Simulation summary

Sb-substituted Pbca Hf₀.₅Zr₀.₅O₂ (antipolar orthorhombic), Sb/(all cations) = 12.5%, compensating O vacancy site fraction = 3.12%, stress-free, one quasi-random Hf14Zr14Sb4O62 cell | PBEsol (remark: not checked against measurements) | energy relative to the polar Pca21 phase: 13.6 meV per formula unit
NH₂⁻ formation from RhCl(NH₂) by gas-phase DEA with loss of neutral RhCl | CCSD(T)//ωB97X-D3(BJ) (remark: not checked against measurements; a ground state's spin is unsure) | thermochemical threshold energy at 0 K: 1.84 eV
rhombohedral InGaZnO₄ (R3m) with Ge substituting for 11.1% of the Ga (1.4×10²¹ dopants per cm³), crystal with Ga and Zn in separate layers, periodic array of neutral dopants, at the undoped r2SCAN lattice, no spin-orbit coupling | HSE06 on r2SCAN geometries (remark: not checked against measurements) | number of free electrons per dopant: 1 | calculated band gap of the undoped host: 2.995 eV
Pca2₁ Hf₀.₅Zr₀.₅O₂ with 6.25% Y on cation sites and 3.12% F on anion sites, stress-free, one quasi-random Hf15Zr15Y2O62F2 cell, single domain, axis 1 the long one and 3 along the polarization as counted from fluorite | r2SCAN+rVV10 (remark: not checked against measurements) | elastic constant C11: 380 GPa | elastic constant C22: 391 GPa | elastic constant C33: 380 GPa | elastic constant C23: 129 GPa | elastic constant C13: 114 GPa | elastic constant C12: 149 GPa
gas-phase dissociative ionization e⁻ + InBr3(NHMe2) → InBr3 + HNMe2⁺ + 2 e⁻ | B2GP-PLYP-D3(BJ)//ωB97X-D3(BJ) (remark: not checked against measurements) | thermochemical threshold energy at 0 K: 9.66 eV
the aqueous equilibrium [Cu(H2O)4]⁺ + CH2N5⁻ ⇌ [Cu(CH2N5)(H2O)] + 3 H2O, ligand, in any protonation state: 5-aminotetrazolate | ωB97M-V/C-PCM//B3LYP-D4 with no outer waters (remark: the same calculation in ωB97M-V/SMD missed its lab check) | log10 of the binding constant at 25 °C: 8.6
single molybdenum solute atom on a substitutional site 1.8 Å below the (100) surface of iridium | rev-vdW-DF2 (remark: this method missed its lab check on pure metals; the real surface reconstructs, unlike this one) | substitution energy (Mo taken from solid Mo, Ir returned to solid Ir): -1.41 eV | segregation energy (from the like site 3.8 Å deep, negative if this site is favored): -0.43 eV
t-phase (P42/nmc) ZrO₂ with Al and Ga dopants on 3.12% and 3.12% of the cation sites and compensating vacancies on 1.56% of the O sublattice, stress-free, one quasi-random Zr30AlGaO63 cell | r2SCAN (remark: not checked against measurements) | mean optical permittivity: 4.97
OH/H₂O-terminated GaN(0001) (3:1, one ligand on every top Ga) after OH-to-F exchange at 5.7 sites/nm², 1.05 nm² cell | r2SCAN+rVV10 (remark: from a provisional projection; the polar slab has an unscreened field; the starting surface has a lower form) | mean ICOHP of the intact back bonds to N before the modification (surface Ga bonded to 1 F of the added atoms): -5.68 eV | mean ICOHP of the intact back bonds to N after the modification (surface Ga bonded to 1 F of the added atoms): -5.68 eV
gas-phase dissociation Si(nBu)F3⁻ → Si(nBu)F2⁻ + F | ωB97M-V//ωB97X-D3(BJ) (remark: not checked against measurements; the ion is at best metastable; a dipole-bound anion wouldn't show in this basis) | dissociation energy at 0 K: 4.40 eV
silicon-doped Hf₀.₅Zr₀.₅O₂, orthorhombic, space group Pbcn (No. 60), 3.12% cation-site doping, stress-free, one quasi-random Zr16Hf15SiO64 cell | r2SCAN+rVV10 (remark: not checked against measurements) | shortest edge of the pseudocubic cell: 4.942 Å | middle edge of the pseudocubic cell: 5.169 Å | longest edge of the pseudocubic cell: 5.636 Å
gaseous Mo(PF3), name: (trifluorophosphine)molybdenum | binary-encounter-Bethe (BEB) theory on Hartree-Fock orbitals with an ωB97M-V threshold (remark: not checked against measurements; Hartree-Fock's electronic state may differ from DFT's; a ground state's spin is unsure) | total electron-impact ionization cross section at 50 eV: 10.2 Å² | total electron-impact ionization cross section at 70 eV: 11.0 Å² | total electron-impact ionization cross section at 100 eV: 11.1 Å² | total electron-impact ionization cross section at 200 eV: 9.38 Å² | total electron-impact ionization cross section at 500 eV: 5.85 Å² | total electron-impact ionization cross section at 1000 eV: 3.64 Å²
CoSi₂ (cobalt disilicide) [Fm3̄m, cubic], freestanding (100) thin film (t = 0.44 nm), 3 atomic layers, both faces Si-terminated | r2SCAN | relaxed interlayer spacing (layers 1 and 2 from the top): 1.312 Å | relaxed interlayer spacing (layers 2 and 3 from the top): 1.312 Å
FeF₃⁺ → F⁺ + FeF₂ in the gas phase | ωB97M-V//ωB97X-D3(BJ) (remark: not checked against measurements) | dissociation energy at 0 K: 8.03 eV
gas-phase dissociation Zr(SH)3⁻ (rearranged) → Zr(SH)2 + SH⁻ | ωB97M-V//ωB97X-D3(BJ) (remark: not checked against measurements; a ground state's spin is unsure) | dissociation energy at 0 K: 5.03 eV
Ga-Zn-O in the amorphous phase (Ga:Zn at. ratio 2:1), O atom (neighbours Ga at 1.84 Å (which has 5 O), Ga at 1.84 Å (3 O), Zn at 2.00 Å (4 O); 2.93 Å from the defect) at an O vacancy (charge +1; the missing O was bonded to 2 Ga and 1 Zn; nearest metals Ga at 1.4 Å, Ga at 1.8 Å, Zn at 2.6 Å, Ga at 3.5 Å and Zn at 3.6 Å) | r2SCAN (remark: a learned potential made the glass; this form is never the stable one in HSE06) | net s spin on the atom (in its PAW sphere): 0.006 electrons | net p spin on the atom (in its PAW sphere): 0.051 electrons
gas-phase dissociation BMe(OEt)⁺ → BMe + OEt⁺ (rearranged) | ωB97M-V//ωB97X-D3(BJ) (remark: not checked against measurements) | dissociation energy at 0 K: 5.37 eV
otherwise H-saturated Ge(110), reaction Al(CH3)3(g) → Al(CH3)2* + CH3* (dissociative adsorption) at two bonded surface atoms (bare Ge and bare Ge), 1.36 nm² cell | r2SCAN+rVV10 (remark: the saddle may be that of another motion) | zero-point correction to the activation barrier (from the adsorbed state): -0.02 eV | zero-point correction to the transition-state energy (relative to the separated reactants): -0.01 eV
O/Al(111) with 7.3 O atoms nm⁻² adsorbed on the originally clean surface, removal of one surface atom as AlO(g), 0.83 nm² cell | rev-vdW-DF2//r2SCAN+rVV10 (remark: not checked against measurements; an upper bound) | removal energy (at the easiest site found, with any ligands taken from the surface): 6.02 eV
dissociation of adsorbed SiF₂N(CH₃)₂ into adsorbed N(CH₃)₂ and SiF₂ on the Si-terminated NiSi₂(111) surface | r2SCAN+rVV10//rev-vdW-DF2 (remark: not checked against measurements) | reaction energy (each species adsorbed separately): 0.47 eV
gas-phase reaction e + TaFCl₂ → TaFCl + Cl⁺ + 2e | r2SCAN-D4//ωB97X-D3(BJ) (remark: not checked against measurements; a ground state's spin is unsure) | thermochemical threshold energy at 0 K: 17.98 eV
amorphous HfO₂ with 6.7 OH per 100 Å² of surface, inhibitor layer of methanesulfonic acid (bound by MeSO3H + OH* → CH3SO3* + H2O), 1.19 nm² cell | rev-vdW-DF2//r2SCAN+rVV10 (remark: r2SCAN+rVV10 missed its lab check on layers' densities and losses; one patch of a glass that a learned potential made) | saturation coverage (until sites run out or further molecules gain over 1.2 eV less than the first): 4.2 molecules per nm²
diamond cubic silicon [Fd3̄m, cubic], carbon–vacancy pair (V(Si)–C(Si)), net spin 1 μB at charge +1 and 0 μB at charge 0 | r2SCAN (remark: the spin is unsure; may be a broken-symmetry spin state; this method missed its lab check) | transition level above valence band (+1/0): 0.06 eV | transition level below conduction band (+1/0): 0.71 eV
fcc Cu Σ5 (210)[001] symmetric tilt grain boundary with Co segregant, substituting for Cu, 3.5 solute atoms per nm² | r2SCAN + Landauer transport (remark: this method missed its lab check on pure metals' clean boundaries; the solute hardly binds there; the solute's site lies off the boundary plane; the functionals differ widely on the added resistance; what a magnetic solute adds depends strongly on the functional; may not be converged) | specific resistance added to the clean boundary's: 0.067 fΩ m² | specific resistance: 0.209 fΩ m² | mean electron reflection probability: 19.5 % | Landauer conductance per area: 0.9316 ×10¹⁵ S/m²
bare Mo(110) surface, ordered monolayer of the alkyne C20H38 (R-C≡CH → RCC* + ½ H2, R = octadecyl), 4.77 molecules per nm², 1 per cell | optB88-vdW on rev-vdW-DF2 geometries (remark: not checked against measurements; noisy by about 0.05 eV) | work function of the uncoated surface: 4.85 eV
single gas-phase pair of neutral Ga and Rb atoms, lowest electronic state found, relative to the separate atoms | scalar-relativistic r2SCAN (remark: not checked against measurements) | interaction energy (0.25 Å apart): 11600.3 eV | interaction energy (0.3 Å apart): 7484.8 eV | interaction energy (0.35 Å apart): 5000.8 eV | interaction energy (0.4 Å apart): 3497.3 eV | interaction energy (0.45 Å apart): 2497.6 eV | interaction energy (0.5 Å apart): 1825.3 eV
GeS₂ in non-crystalline form, reaction Ge-S + H2O → Ge-OH + H-S of one molecule with one Ge-S bond, at one 2.22 Å bond picked as typical, with the attacked Ge bonded to 4 S, and the leaving S to 2 Ge at an angle of 100° to the bond | PBE0-D3(BJ) on r2SCAN+rVV10 geometries (remark: barely checked against measurements; a learned potential made the glass; probably about 0.2 eV too low, to judge by coupled cluster on molecules; a higher saddle may lie on the way) | transition-state energy (relative to the free gas and the empty glass): 0.80 eV | activation barrier (from the molecule's lowest state beside the bond): 1.08 eV
gas-phase protolysis Mo(CH2CHCH2)Cp(CO)2 + HCl → MoCpCl(CO)2 + CH3CHCH2 | transition-state theory with Eckart tunneling on PBE0-D3(BJ)//ωB97X-D3(BJ) (remark: the same calculation in ωB97M-V missed its lab check on rates) | log10 of the rate constant in cm³ molecule⁻¹ s⁻¹ (100 °C, high-pressure limit): -26.3 | log10 of the rate constant in cm³ molecule⁻¹ s⁻¹ (200 °C, high-pressure limit): -23.5 | log10 of the rate constant in cm³ molecule⁻¹ s⁻¹ (300 °C, high-pressure limit): -21.7 | log10 of the rate constant in cm³ molecule⁻¹ s⁻¹ (400 °C, high-pressure limit): -20.4
gaseous Bi(NCO)3 | PBE0-D3(BJ) | dipole moment: 5.90 D | HOMO energy: -8.62 eV | calculated HOMO-LUMO gap: 6.68 eV | zero-point energy: 102.9 kJ/mol | standard entropy at 298 K: 455 J/(mol K) | harmonic wavenumber of the strongest infrared band: 2296 cm-1
aqueous cleavage of the B-N bond of B(NH2)(OH)-NHB(NH2)2 (a cluster model of boron nitride) by acid hydrolysis with H3O⁺, 3 further explicit waters, etchant at 1 mol/L, associative path | LC-ωPBE-D3(BJ)/SMD//B3LYP-D4 (remark: this method missed its lab check) | Gibbs energy of the third intermediate relative to the separated reactants (adduct, 25 °C): -53.1 kJ/mol | Gibbs energy of the fourth transition state relative to the separated reactants (B-N breaks, 25 °C): -5.4 kJ/mol | Gibbs energy of the product complex relative to the separated reactants (25 °C): -32.8 kJ/mol
Y in place of Hf paired with a vacancy of O at the 180° domain wall on (100) in polar orthorhombic (Pca21) Hf0.5Zr0.5O2, with the tetragonal pattern reversed and the polar layers in register, cations ordered in planes that alternate along c, charge +1, defect at (0, 0, 0) and (-0.25, -0.25, 0.25) of the non-polar parent's cell, 3-fold O site, one defect per 51 Å² of wall | LDA on r2SCAN+rVV10 geometries (remark: not checked against measurements; uncorrected for its images' field, which can attract the wall) | size of its energy difference between the two domains: 0.008 eV
low-density amorphous structure of InGaZnO₄ at 4.75 grams per cubic centimetre, H atom (neighbours Ga at 1.62 Å (which has 3 O), Zn at 1.92 Å (4 O); nearest O at 2.48 and 2.65 Å) at an O vacancy holding two H (charge +2; as one H on metal and a hydroxyl; the missing O was bonded to 2 In, 1 Ga and 1 Zn; nearest metals Zn at 2.0 Å, Ga at 2.1 Å, In at 2.6 Å, In at 2.7 Å and Ga at 3.3 Å) | HSE06 on r2SCAN geometries (remark: such values missed their lab check, which had only other elements; a learned potential made the glass) | quadrupole coupling C_Q of ²H: 0.073 MHz | field-gradient asymmetry η: 0.20